crystal  space group  system  theory  remark  formation energy [eV]
zinc-blende AlP  -  neutral aluminum vacancy, 54-atom cell, P-rich  MACE-MPA-0 (machine-learned potential)  -  1.92
orthorhombic SnZrS4  Imma, #74  neutral sulfur vacancy (next to 1 Sn and 2 Zr), 24-atom cell, from the pure elements  MS2  doubtful: it includes the strain energy of another functional's geometry  2.27